- hydroxylated α-cristobalite SiO2(101) (single silanols, 4.9 OH/nm²), band of the antisymmetric C-H stretch of CH3 bonded to N (the 2nd highest in wavenumber of 3 such; 3 modes per cell) at the reacting site after the step Hf-O-H* + SiH(NMe2)3 → Hf-O-SiH(NMe2)2* + HNMe2 (earlier: HfCl4 binds at O-H and loses Cl as HCl, then H2O replaces the grafted group's Cl with OH, releasing HCl (three times)), 1.6 nm² surface cell: GGA-PBEsol (remark: such values missed their lab check in r2SCAN+rVV10; the product may have lower forms) intensity-weighted mean harmonic frequency 2983 cm-1